First-principles data

formula  symmetry  system  method  calculated band-gap energy [eV]
Cu5Ni3  P4mm, No. 99  -1% uniaxial strain along [110]  v2-sregTM  0.00